Relaxed structures from a DFT study of a Si vacancy near the interface of Al2O3 on 4H-SiC(0001)

They can include metastable forms and reference structures, such as a clean host or a free molecule. Learned potentials proposed many of the starting structures, and made any amorphous part.

A periodic cell (Al50C75H4O81Si74, net moment 2 μB), relaxed in r2SCAN:
284
Lattice="11.0974 0 0 -0.4268 11.0892 0 0.2194 0.2714 24.2736" pbc="T T T"
C 8.173 0.779 0.114
C 10.32 3.061 0.217
C 7.308 3.728 0.208
C 4.274 4.417 0.168
C 6.478 6.635 0.215
C 0.432 8.186 0.204
C 5.58 9.609 0.166
C 0.053 0.071 0.286
C 5.168 1.498 0.302
C 3.423 7.491 0.266
C 8.673 8.895 0.25
C 2.582 10.456 0.273
C 2.206 2.317 0.368
C 1.285 5.216 0.373
C 9.453 5.96 0.423
Si 6.479 0.247 0.789
Si 8.6 2.503 0.786
Si 5.601 3.25 0.834
Si 4.733 6.167 0.755
Si 6.886 8.38 0.776
Si 8.996 10.665 0.845
Si 0.452 1.821 0.879
Si 7.723 5.43 0.898
Si 1.698 6.995 0.862
Si 3.917 9.186 0.885
Si 0.868 9.877 0.877
Si 3.484 1.053 0.97
Si 2.631 4.035 0.996
Si 10.697 4.721 1.05
Si 9.908 7.68 0.984
C 6.465 0.278 2.707
C 8.595 2.505 2.721
C 5.597 3.249 2.743
C 4.73 6.203 2.696
C 6.903 8.42 2.696
C 9.024 10.652 2.742
C 3.467 1.041 2.814
C 0.487 1.787 2.774
C 2.613 4.006 2.843
C 7.725 5.453 2.786
C 1.745 6.949 2.772
C 9.876 7.689 2.839
C 3.887 9.184 2.758
C 0.913 9.907 2.77
C 10.711 4.724 2.882
Si 5.181 7.926 3.338
Si 1.753 0.541 3.412
Si 9.865 1.287 3.388
Si 6.887 2.007 3.356
Si 3.908 2.769 3.429
Si 8.988 4.219 3.434
Si 6.012 4.974 3.385
Si 3.042 5.741 3.411
Si 8.153 7.188 3.401
Si 2.187 8.674 3.404
Si 10.299 9.424 3.412
Si 7.317 10.145 3.353
Si 4.34 10.892 3.391
Si 0.905 3.495 3.459
Si 0.055 6.462 3.461
C 5.176 7.924 5.244
C 7.319 10.147 5.246
C 1.76 0.54 5.302
C 9.869 1.29 5.289
C 6.879 2.005 5.269
C 3.898 2.757 5.313
C 0.907 3.497 5.334
C 8.996 4.233 5.325
C 6.014 4.971 5.287
C 3.04 5.725 5.305
C 0.053 6.462 5.34
C 8.15 7.199 5.296
C 2.198 8.672 5.301
C 10.305 9.425 5.301
C 4.326 10.889 5.273
Si 6.461 0.268 5.883
Si 3.472 1.026 5.92
Si 0.48 1.769 5.935
Si 8.572 2.504 5.927
Si 5.611 3.239 5.922
Si 2.619 3.994 5.937
Si 10.713 4.73 5.949
Si 7.715 5.48 5.929
Si 4.748 6.21 5.918
Si 1.766 6.954 5.944
Si 9.857 7.702 5.928
Si 6.866 8.441 5.887
Si 3.921 9.164 5.9
Si 0.921 9.901 5.93
Si 9.017 10.651 5.907
C 6.416 0.086 7.78
C 3.474 1.022 7.806
C 0.488 1.766 7.819
C 8.545 2.491 7.816
C 5.621 3.204 7.813
C 2.62 3.987 7.822
C 10.709 4.733 7.831
C 7.706 5.522 7.815
C 4.748 6.197 7.811
C 1.779 6.967 7.828
C 9.827 7.718 7.805
C 6.733 8.573 7.788
C 4.097 9.212 7.815
C 0.96 9.884 7.816
C 9.027 10.655 7.792
C 5.607 9.655 7.99
Si 8.12 0.728 8.437
Si 5.197 1.434 8.429
Si 2.205 2.257 8.449
Si 10.275 2.982 8.441
Si 4.338 4.457 8.443
Si 9.421 5.993 8.446
Si 8.521 8.964 8.435
Si -0.345 11.119 8.432
Si 7.3 3.779 8.459
Si 1.339 5.22 8.461
Si 6.416 6.783 8.457
Si 3.516 7.463 8.457
Si 0.467 8.175 8.452
Si 2.69 10.387 8.459
C 8.136 0.773 10.33
C 5.227 1.418 10.305
C 10.272 2.975 10.323
C 4.348 4.444 10.339
C 9.439 6.006 10.315
C 6.426 6.818 10.347
C 0.47 8.148 10.347
C 8.562 8.962 10.312
C 10.753 11.11 10.314
C 2.226 2.252 10.36
C 7.315 3.815 10.375
C 1.322 5.179 10.364
C 3.434 7.398 10.352
C 2.627 10.385 10.368
Si 0.492 1.753 10.904
Si 8.547 2.503 10.899
Si 5.643 3.195 10.92
Si 2.633 3.98 10.949
Si 10.675 4.721 10.937
Si 4.761 6.204 10.95
Si 9.025 10.668 10.9
Si 3.516 1.019 10.969
Si 7.756 5.6 11.034
Si 1.731 6.892 10.968
Si 9.834 7.728 10.957
Si 3.856 9.095 11.029
Si 0.911 9.86 10.953
Si 6.057 11.179 11.022
Si 6.826 8.602 11.051
H 0.518 1.707 12.379
H 4.726 6.166 12.442
O 10.561 4.685 12.523
O 9.085 10.749 12.538
O 6.144 0.191 12.627
O 8.425 2.438 12.564
O 5.616 3.146 12.592
O 2.776 3.996 12.631
O 1.818 6.841 12.634
O 9.724 7.916 12.611
O 6.873 8.352 12.638
O 0.871 9.674 12.6
O 3.64 1.122 12.651
O 7.956 5.768 12.661
O 3.641 9.168 12.689
Al 4.21 10.772 13.498
Al 4.01 2.885 13.571
Al 8.094 7.467 13.558
Al 9.566 1.058 13.744
Al 9.374 4.121 13.677
Al 2.007 8.473 13.675
Al 10.179 9.447 13.688
Al 6.913 2.406 13.784
Al 2.552 5.425 13.923
O 10.331 2.634 14.132
O 10.493 11.142 14.407
O 7.956 1.045 14.601
O 7.751 3.806 14.588
O 8.702 8.94 14.621
O 2.708 10.176 14.636
O 5.163 1.977 14.655
O 3.936 4.398 14.723
O 2.868 7.083 14.734
O 0.469 8.754 14.779
O 2.05 1.715 14.875
Al 1.103 11.09 14.882
O 1.263 4.567 14.958
Al 0.71 2.823 15.056
O 9.77 5.255 15.053
O 7.621 6.849 15.241
O 5.139 10.474 15.164
Al 7.948 5.169 15.732
Al 6.687 11.187 15.776
Al 0.143 5.511 15.982
Al 3.817 9.63 16.097
Al 8.151 8.403 16.222
Al 4.75 1.38 16.252
Al 4.445 4.404 16.41
Al 2.842 7.171 16.491
O 10.954 2.404 16.627
O 0.979 6.901 16.645
Al 0.373 8.627 16.605
O 0.586 10.697 16.619
O 6.238 4.396 16.752
O 4.529 8.01 16.828
O 6.409 1.387 16.901
O 2.311 8.894 16.865
O 7.371 10.025 16.898
O 4.061 2.785 17.133
O 3.469 11.139 17.053
O 9.704 8.467 17.155
O 8.89 5.082 17.317
O 3.258 5.541 17.264
Al 0.226 0.962 17.564
O 0.349 4.711 17.635
Al 6.849 2.959 17.691
Al 10.037 3.584 17.75
O 7.291 7.455 17.718
Al 1.909 10.458 17.87
O 8.529 2.639 18.086
Al 5.628 7.783 18.208
O 1.837 1.122 18.38
Al 1.882 5.179 18.41
Al 8.646 6.492 18.362
O 9.65 11.231 18.538
Al 3.284 2.124 18.573
O 0.579 9.081 18.619
Al 7.121 10.32 18.682
O 5.54 9.491 18.881
Al 9.899 9.086 18.982
O 10.635 2.62 19.224
O 2.386 3.568 19.2
Al 9.147 1.471 19.398
O 6.162 3.464 19.355
O 9.827 7.248 19.425
O 2.681 10.022 19.37
O 4.603 1.195 19.475
O 5.36 6.461 19.514
O 7.37 0.819 19.554
O 8.182 9.301 19.609
O 1.692 6.443 19.68
Al 4.304 10.477 19.668
O 8.137 5.513 19.762
Al 1.78 8.421 19.828
Al 6.476 5.119 19.94
Al 1.018 2.836 20.101
Al 5.923 2.049 20.45
O 3.39 8.137 20.586
Al 9.435 6.285 20.922
O 10.207 9.708 20.934
O 1.52 1.366 21.033
Al 4.424 6.894 21.059
O 9.622 1.169 21.197
O 0.68 4.177 21.18
Al 1.506 5.81 21.425
Al 8.522 9.184 21.403
O 4.52 10.33 21.431
Al 11.157 0.265 21.482
O 1.367 9.074 21.518
O 4.426 2.556 21.601
O 3.422 5.469 21.596
O 11.023 6.836 21.736
O 8.285 7.395 21.711
O 7.207 2.339 21.788
O 6.448 5.144 21.778
O 5.732 7.879 21.849
O 9.252 4.685 22.012
Al 3.029 9.33 22.029
O 7.278 10.36 21.963
Al 2.985 1.438 22.117
Al 8.265 0.944 22.375
Al 7.659 3.954 22.516
Al 0.001 8.511 22.532
Al 5.761 9.599 22.476
Al 3.937 4.061 22.61
Al 6.885 6.782 22.563
Al 10.847 4.192 22.729
O 2.754 10.955 23.022
O 0.397 0.352 23.135
O 3.512 8.026 23.109
O 9.377 9.145 23.109
O 2.599 2.814 23.167
O 1.23 5.247 23.216
H 5.361 1.765 23.482
H 9.724 6.277 23.61

A periodic cell (Al50C75H4O81Si74, charge -1, net moment 3 μB), relaxed in r2SCAN:
284
Lattice="11.0974 0 0 -0.4268 11.0892 0 0.2194 0.2714 24.2736" pbc="T T T"
C 8.169 0.793 0.125
C 10.32 3.077 0.223
C 7.306 3.746 0.215
C 4.27 4.436 0.174
C 6.474 6.654 0.226
C 0.427 8.203 0.22
C 5.574 9.626 0.182
C 0.049 0.084 0.302
C 5.165 1.513 0.317
C 3.418 7.511 0.287
C 8.667 8.91 0.265
C 2.579 10.472 0.297
C 2.205 2.33 0.385
C 1.284 5.235 0.385
C 9.451 5.978 0.432
Si 6.476 0.263 0.816
Si 8.599 2.518 0.798
Si 5.597 3.267 0.846
Si 4.728 6.187 0.774
Si 6.879 8.399 0.801
Si 0.45 1.835 0.894
Si 7.721 5.45 0.912
Si 1.695 7.015 0.886
Si 3.916 9.204 0.915
Si 0.866 9.892 0.903
Si 8.989 10.679 0.869
Si 3.486 1.067 0.996
Si 2.629 4.051 1.009
Si 9.901 7.697 1.004
Si 10.697 4.739 1.06
C 6.464 0.298 2.729
C 8.596 2.523 2.723
C 5.593 3.269 2.746
C 4.724 6.223 2.709
C 6.892 8.441 2.717
C 3.471 1.053 2.837
C 0.485 1.799 2.784
C 7.723 5.478 2.796
C 1.742 6.971 2.793
C 3.888 9.204 2.784
C 0.911 9.92 2.794
C 9.012 10.665 2.765
C 2.61 4.022 2.852
C 10.712 4.743 2.887
C 9.866 7.707 2.858
Si 1.754 0.555 3.435
Si 9.86 1.301 3.405
Si 6.887 2.031 3.371
Si 3.908 2.784 3.444
Si 8.987 4.239 3.439
Si 6.009 4.995 3.393
Si 3.037 5.756 3.427
Si 8.139 7.217 3.434
Si 5.177 7.946 3.369
Si 2.195 8.695 3.443
Si 10.291 9.442 3.439
Si 7.3 10.164 3.406
Si 4.35 10.907 3.444
Si 0.901 3.508 3.469
Si 0.049 6.481 3.477
C 1.76 0.553 5.317
C 9.86 1.301 5.301
C 6.887 2.068 5.258
C 3.901 2.771 5.322
C 0.903 3.506 5.341
C 9.004 4.262 5.318
C 6.011 5.005 5.284
C 3.033 5.735 5.316
C 8.128 7.236 5.338
C 5.167 7.941 5.274
C 2.213 8.691 5.348
C 10.299 9.443 5.322
C 7.289 10.169 5.3
C 4.343 10.903 5.323
C 0.047 6.481 5.35
Si 3.482 1.033 5.944
Si 0.472 1.775 5.947
Si 8.573 2.533 5.928
Si 5.615 3.275 5.919
Si 2.616 3.999 5.945
Si 7.716 5.496 5.933
Si 4.741 6.224 5.931
Si 9.847 7.721 5.949
Si 8.99 10.661 5.938
Si 6.476 0.379 6.043
Si 10.713 4.745 5.955
Si 1.76 6.965 5.96
Si 6.827 8.476 5.97
Si 3.946 9.187 5.975
Si 0.918 9.916 5.954
C 3.486 1.024 7.817
C 0.478 1.763 7.826
C 8.572 2.544 7.803
C 5.621 3.29 7.793
C 2.611 3.98 7.828
C 10.713 4.734 7.834
C 7.727 5.499 7.81
C 4.731 6.197 7.817
C 1.747 6.944 7.838
C 9.819 7.721 7.823
C 0.95 9.89 7.834
C 8.991 10.654 7.812
C 6.696 8.499 7.901
C 4.062 9.149 7.912
Si 5.287 1.499 8.339
Si 8.022 0.8 8.353
Si 10.274 2.988 8.438
Si 7.311 3.778 8.444
Si 4.324 4.467 8.439
Si 9.427 5.987 8.449
Si 10.716 11.117 8.44
Si 2.206 2.244 8.452
Si 1.326 5.207 8.46
Si 6.427 6.692 8.469
Si 3.467 7.419 8.466
Si 0.457 8.176 8.46
Si 8.499 8.958 8.457
Si 2.683 10.398 8.473
C 5.48 9.223 8.596
C 5.546 9.528 10.141
C 8.1 0.744 10.303
C 5.171 1.515 10.256
C 10.257 2.96 10.324
C 4.323 4.447 10.336
C 9.447 5.982 10.323
C 8.553 8.917 10.329
C 10.715 11.095 10.322
C 2.192 2.248 10.365
C 7.319 3.77 10.361
C 1.319 5.172 10.364
C 6.452 6.651 10.352
C 3.432 7.383 10.354
C 0.47 8.144 10.358
C 2.609 10.397 10.374
Si 6.374 0.203 10.837
Si 3.503 1.042 10.95
Si 0.464 1.737 10.903
Si 8.531 2.458 10.879
Si 5.624 3.214 10.891
Si 2.619 3.969 10.943
Si 10.682 4.701 10.938
Si 3.858 9.104 10.921
Si 8.972 10.643 10.892
Si 7.779 5.504 11.034
Si 4.75 6.173 10.954
Si 1.731 6.884 10.967
Si 9.84 7.707 10.962
Si 6.85 8.38 10.963
Si 0.897 9.869 10.951
H 0.489 1.693 12.381
H 4.706 6.145 12.448
O 10.602 4.669 12.528
O 9.061 10.73 12.535
O 5.693 11.173 12.459
O 3.657 1.131 12.642
O 8.417 2.429 12.555
O 5.628 3.159 12.576
O 2.774 3.99 12.63
O 1.807 6.838 12.637
O 9.722 7.893 12.621
O 6.87 8.27 12.572
O 3.724 9.162 12.584
O 0.87 9.684 12.604
O 8.01 5.676 12.675
Al 4.239 10.734 13.41
Al 4.032 2.887 13.537
Al 8.087 7.439 13.542
Al 9.359 4.153 13.649
Al 9.54 1.068 13.715
Al 1.998 8.464 13.656
Al 10.135 9.451 13.674
Al 6.919 2.435 13.777
Al 2.547 5.411 13.912
O 10.3 2.642 14.138
O 10.452 11.137 14.408
O 7.924 1.038 14.571
O 5.18 1.994 14.641
O 7.752 3.803 14.605
O 8.665 8.928 14.607
O 2.71 10.111 14.572
O 3.936 4.394 14.717
O 2.865 7.075 14.724
O 0.451 8.771 14.769
Al 1.076 11.032 14.836
O 2.017 1.661 14.873
Al 0.695 2.795 15.04
O 1.264 4.544 14.959
O 9.766 5.268 15.048
O 5.138 10.463 15.104
O 7.605 6.836 15.233
Al 7.954 5.166 15.733
Al 6.668 11.182 15.752
Al 0.144 5.497 15.971
Al 3.813 9.618 16.041
Al 4.735 1.387 16.225
Al 8.134 8.397 16.212
Al 4.437 4.399 16.404
Al 2.835 7.166 16.479
O 10.952 2.398 16.633
O 0.969 6.898 16.628
Al 0.361 8.624 16.593
O 0.579 10.671 16.602
O 6.224 4.388 16.76
O 4.528 8.009 16.812
O 2.307 8.887 16.841
O 6.391 1.377 16.891
O 7.35 10.024 16.887
O 3.463 11.127 16.998
O 4.042 2.779 17.125
O 9.69 8.467 17.148
O 8.886 5.08 17.319
O 3.249 5.539 17.262
Al 0.229 0.939 17.536
O 0.343 4.711 17.633
Al 6.838 2.948 17.688
O 7.283 7.452 17.713
Al 10.033 3.578 17.75
Al 1.919 10.447 17.838
O 8.522 2.634 18.079
Al 5.619 7.785 18.199
O 1.837 1.102 18.361
Al 1.874 5.178 18.41
Al 8.64 6.493 18.36
O 9.651 11.237 18.531
Al 3.269 2.119 18.569
O 0.573 9.075 18.615
Al 7.111 10.323 18.673
O 5.535 9.488 18.884
Al 9.893 9.09 18.98
O 10.617 2.64 19.244
O 2.371 3.561 19.199
O 2.692 10.003 19.337
Al 9.145 1.472 19.398
O 6.155 3.465 19.357
O 9.819 7.252 19.424
O 7.362 0.821 19.547
O 4.594 1.193 19.47
O 5.352 6.468 19.515
O 8.175 9.31 19.605
O 1.688 6.444 19.679
Al 4.301 10.474 19.673
O 8.129 5.52 19.763
Al 1.772 8.433 19.834
Al 6.469 5.123 19.943
Al 1.003 2.848 20.116
Al 5.911 2.055 20.456
O 3.368 8.137 20.613
Al 9.43 6.296 20.926
O 10.195 9.716 20.935
O 1.513 1.373 21.038
Al 4.421 6.901 21.066
O 9.613 1.167 21.201
O 0.681 4.191 21.193
Al 1.508 5.824 21.432
Al 8.513 9.195 21.407
O 4.507 10.333 21.436
Al 11.151 0.268 21.494
O 1.357 9.108 21.522
O 4.417 2.56 21.603
O 3.421 5.473 21.597
O 11.023 6.857 21.734
O 8.276 7.405 21.71
O 7.203 2.348 21.789
O 6.445 5.154 21.781
O 5.723 7.889 21.856
O 9.251 4.701 22.015
O 7.265 10.369 21.966
Al 2.977 1.446 22.134
Al 3.017 9.34 22.053
Al 8.258 0.951 22.39
Al 7.657 3.966 22.525
Al -0.004 8.528 22.548
Al 5.75 9.609 22.494
Al 3.934 4.07 22.623
Al 6.88 6.794 22.575
Al 10.846 4.215 22.744
O 2.752 10.966 23.039
O 0.388 0.35 23.147
O 3.506 8.041 23.129
O 9.365 9.153 23.117
O 2.598 2.825 23.178
O 1.23 5.273 23.223
H 5.358 1.77 23.497
H 9.721 6.301 23.619

A periodic cell (Al50C75H4O81Si74, charge +2), relaxed in HSE06:
284
Lattice="11.0974 0 0 -0.4268 11.0892 0 0.2194 0.2714 24.2736" pbc="T T T"
C 8.169 0.796 0.134
C 10.32 3.084 0.233
C 7.307 3.749 0.223
C 4.275 4.438 0.186
C 6.475 6.658 0.236
C 0.426 8.21 0.221
C 5.576 9.627 0.197
C 0.049 0.087 0.302
C 5.167 1.518 0.333
C 3.42 7.521 0.302
C 8.667 8.912 0.265
C 2.581 10.48 0.289
C 2.212 2.335 0.381
C 1.283 5.237 0.376
C 9.453 5.981 0.441
Si 6.478 0.264 0.804
Si 8.601 2.523 0.79
Si 5.601 3.273 0.844
Si 4.729 6.192 0.77
Si 6.885 8.403 0.797
Si 0.454 1.84 0.883
Si 7.723 5.454 0.908
Si 1.692 7.019 0.878
Si 3.912 9.215 0.917
Si 0.868 9.896 0.895
Si 8.99 10.679 0.864
Si 3.485 1.07 0.997
Si 2.628 4.056 1.002
Si 9.903 7.701 0.998
Si 10.7 4.743 1.059
C 6.466 0.303 2.741
C 8.598 2.529 2.732
C 4.725 6.226 2.714
C 6.894 8.446 2.732
C 0.488 1.802 2.785
C 5.596 3.274 2.758
C 7.725 5.483 2.804
C 1.743 6.974 2.797
C 3.889 9.212 2.803
C 0.914 9.922 2.798
C 9.014 10.667 2.777
C 3.473 1.055 2.851
C 2.61 4.024 2.854
C 10.714 4.747 2.894
C 9.868 7.709 2.864
Si 6.891 2.04 3.344
Si 1.75 0.556 3.421
Si 9.867 1.307 3.39
Si 3.906 2.792 3.432
Si 8.992 4.246 3.428
Si 6.01 5.003 3.381
Si 3.036 5.758 3.416
Si 8.144 7.218 3.423
Si 5.176 7.945 3.354
Si 2.192 8.695 3.432
Si 10.298 9.441 3.425
Si 7.306 10.166 3.378
Si 4.349 10.912 3.421
Si 0.903 3.511 3.459
Si 0.051 6.484 3.469
C 1.76 0.551 5.314
C 9.866 1.305 5.298
C 6.889 2.062 5.272
C 3.899 2.775 5.321
C 0.903 3.508 5.34
C 9.002 4.267 5.318
C 6.014 5.004 5.283
C 3.031 5.735 5.315
C 8.125 7.243 5.341
C 5.166 7.932 5.266
C 10.303 9.442 5.318
C 7.295 10.174 5.325
C 0.046 6.484 5.351
C 2.218 8.694 5.351
C 4.348 10.908 5.354
Si 6.479 0.362 5.855
Si 3.464 1.047 5.915
Si 0.48 1.781 5.933
Si 8.593 2.547 5.905
Si 5.605 3.289 5.897
Si 2.61 4.005 5.934
Si 10.717 4.749 5.944
Si 7.716 5.5 5.917
Si 4.735 6.215 5.913
Si 1.759 6.964 5.948
Si 9.849 7.721 5.937
Si 6.813 8.457 5.949
Si 0.92 9.915 5.941
Si 9.02 10.666 5.907
Si 3.949 9.161 5.956
C 3.504 1.006 7.794
C 0.484 1.758 7.82
C 8.569 2.543 7.793
C 5.626 3.276 7.784
C 2.61 3.978 7.824
C 10.709 4.738 7.829
C 7.722 5.512 7.801
C 4.73 6.189 7.807
C 1.748 6.951 7.832
C 9.81 7.728 7.815
C 0.947 9.888 7.826
C 8.969 10.652 7.787
C 6.659 8.543 7.896
C 4.105 9.155 7.91
Si 8.165 0.833 8.392
Si 5.169 1.592 8.389
Si 10.293 2.998 8.441
Si 4.31 4.468 8.445
Si 10.733 11.119 8.443
Si 2.198 2.254 8.456
Si 7.315 3.795 8.456
Si 1.324 5.207 8.469
Si 9.429 5.993 8.45
Si 6.409 6.663 8.477
Si 3.456 7.378 8.48
Si 0.451 8.174 8.463
Si 8.502 8.947 8.465
Si 2.67 10.383 8.487
C 5.467 9.178 8.584
C 5.535 9.491 10.053
C 5.183 1.502 10.229
C 8.078 0.738 10.255
C 10.252 2.95 10.315
C 4.325 4.441 10.332
C 9.443 5.983 10.315
C 6.444 6.653 10.331
C 3.428 7.373 10.346
C 0.466 8.135 10.347
C 8.557 8.915 10.315
C 10.713 11.088 10.314
C 2.199 2.241 10.357
C 7.319 3.778 10.359
C 1.314 5.164 10.367
C 2.597 10.393 10.363
Si 6.369 0.182 10.818
Si 0.465 1.732 10.904
Si 8.527 2.47 10.892
Si 5.634 3.227 10.911
Si 10.668 4.697 10.938
Si 6.871 8.371 10.945
Si 3.837 9.101 10.906
Si 8.978 10.631 10.891
Si 3.491 1.025 10.956
Si 2.618 3.966 10.958
Si 7.778 5.523 11.04
Si 4.749 6.172 10.962
Si 1.721 6.878 10.979
Si 9.842 7.7 10.97
Si 0.887 9.848 10.962
H 0.496 1.691 12.376
H 4.727 6.15 12.448
O 5.69 11.123 12.4
O 8.401 2.376 12.536
O 10.553 4.657 12.516
O 6.852 8.3 12.538
O 3.788 9.157 12.538
O 9.029 10.746 12.509
O 3.684 1.113 12.615
O 5.624 3.131 12.569
O 2.784 3.978 12.628
O 7.952 5.745 12.649
O 1.799 6.838 12.63
O 9.707 7.901 12.61
O 0.875 9.646 12.594
Al 4.254 10.693 13.413
Al 8.051 7.448 13.544
Al 4.023 2.863 13.565
Al 9.538 1.035 13.729
Al 9.414 4.115 13.717
Al 1.947 8.42 13.702
Al 10.133 9.415 13.706
Al 6.928 2.432 13.804
Al 2.55 5.373 13.958
O 10.324 2.599 14.126
O 10.467 11.103 14.371
O 2.71 10.067 14.534
O 7.918 1.025 14.565
O 5.193 1.97 14.631
O 7.781 3.809 14.572
O 8.638 8.925 14.595
O 3.939 4.362 14.724
O 2.85 7.042 14.723
O 2.036 1.649 14.824
O 0.432 8.737 14.777
Al 1.087 11.023 14.849
O 1.26 4.515 14.96
Al 0.709 2.764 15.059
O 9.789 5.239 15.072
O 5.145 10.437 15.075
O 7.618 6.822 15.225
Al 7.959 5.156 15.747
Al 6.667 11.163 15.754
Al 0.159 5.472 16.004
Al 3.819 9.597 16.032
Al 4.75 1.381 16.233
Al 8.137 8.384 16.22
Al 4.451 4.38 16.418
Al 2.84 7.151 16.487
O 10.969 2.373 16.632
O 0.981 6.878 16.638
Al 0.368 8.603 16.618
O 0.587 10.676 16.596
O 6.246 4.354 16.739
O 4.525 7.999 16.809
O 2.303 8.876 16.811
O 6.406 1.365 16.881
O 7.35 10.009 16.884
O 3.471 11.11 16.964
O 4.052 2.763 17.131
O 9.696 8.457 17.141
O 8.894 5.067 17.327
O 3.26 5.52 17.259
Al 0.246 0.934 17.576
O 0.358 4.685 17.645
Al 6.859 2.929 17.701
O 7.289 7.439 17.703
Al 10.049 3.556 17.76
Al 1.935 10.433 17.826
O 8.543 2.614 18.085
Al 5.627 7.78 18.194
O 1.865 1.075 18.371
Al 1.89 5.158 18.421
Al 8.644 6.483 18.367
O 9.667 11.206 18.544
Al 3.282 2.106 18.583
O 0.578 9.064 18.61
Al 7.117 10.312 18.675
O 5.545 9.474 18.887
Al 9.892 9.084 18.974
O 10.65 2.592 19.232
O 2.38 3.543 19.21
O 2.721 9.955 19.305
Al 9.158 1.444 19.402
O 6.17 3.459 19.357
O 9.817 7.253 19.424
O 7.373 0.812 19.546
O 4.604 1.177 19.477
O 5.358 6.46 19.51
O 8.185 9.311 19.613
O 1.7 6.428 19.68
Al 4.31 10.458 19.678
O 8.134 5.52 19.773
Al 1.775 8.426 19.84
Al 6.478 5.118 19.947
Al 1.015 2.836 20.132
Al 5.923 2.047 20.454
O 3.349 8.114 20.653
Al 9.431 6.304 20.929
Al 4.426 6.885 21.049
O 10.197 9.693 20.978
O 1.522 1.366 21.063
O 9.62 1.149 21.207
O 0.683 4.182 21.204
Al 1.512 5.817 21.427
Al 8.504 9.191 21.412
O 4.494 10.321 21.444
Al 11.16 0.255 21.508
O 1.359 9.135 21.522
O 4.426 2.551 21.614
O 3.426 5.47 21.613
O 11.031 6.857 21.736
O 8.276 7.405 21.72
O 7.209 2.342 21.796
O 6.444 5.147 21.787
O 5.714 7.872 21.866
O 9.249 4.708 22.028
O 7.253 10.36 21.98
Al 2.994 1.442 22.14
Al 3.016 9.33 22.061
Al 8.258 0.941 22.38
Al 7.661 3.963 22.52
Al -0.017 8.545 22.523
Al 5.736 9.592 22.496
Al 3.949 4.065 22.62
Al 6.88 6.787 22.572
Al 10.842 4.229 22.743
O 9.346 9.146 23.145
O 2.764 10.969 23.07
O 0.375 0.33 23.165
O 2.624 2.812 23.204
O 1.227 5.274 23.238
O 3.529 8.083 23.174
H 5.356 1.781 23.512
H 9.725 6.302 23.626
